Calculated properties

Q: What does r2SCAN+rVV10//rev-vdW-DF2 give for the reaction CH3CH2I* → C2H5* + I* on Mo(110) precovered with 4.5 N(CH3)2 per nm² (1.12 nm² cell) (remark: the same calculation in rev-vdW-DF2 missed its lab check on clean surfaces' barriers; the layer rearranges into a higher form than its reference, and a lower one may exist; the barrier may be too low, as DFT didn't follow the whole path; any barrier to entering the layer is left out; the top lies below the separated reactants or products)?
A: The transition-state level on the energy profile, with the gas-phase reactant as zero is -0.76 eV.